compound & symmetry & functional & result \\
\hline
FeMnN2 & I-42d & r2SCAN & unscreened free-carrier plasma energy ħω_p 1.88 eV; energy of the lowest plasmon mode 9.93 eV; solar energy absorption of an opaque layer 54 %; fraction of daylight transmitted by a 10-nm-thick film 32 %; bandwidth of hyperbolic dispersion 0.00 eV; average interband contribution to Im(ε) in the 800–2500 nm range 23 \\
VWCo6 & P-6m2 & r2SCAN & unscreened free-carrier plasma energy ħω_p 2.82 eV; minimum unscreened plasma energy over polarizations 2.59 eV; energy of the lowest plasmon mode 16.08 eV; solar energy absorption of an opaque layer 34 %; fraction of daylight transmitted by a 10-nm-thick film 6 %; bandwidth of hyperbolic dispersion 0.00 eV \\